Simulation summary

crystal, system, functional, remark, avg. bond length of surface O (CN = 2) [Å], average Bader charge of 2-fold coordinated surface O [e], avg. bond length of surface O (CN = 4) [Å], average Bader charge of 4-fold coordinated surface O [e]
a free-standing (001) film of 6 cation layers cut from tetragonal (P42/nmc) ZrO2, "indexed on a 3.6 × 3.6 × 5.2 Å cell, bare", r2SCAN+rVV10, not checked against measurements, 2.03, -1.27, 2.25, -1.34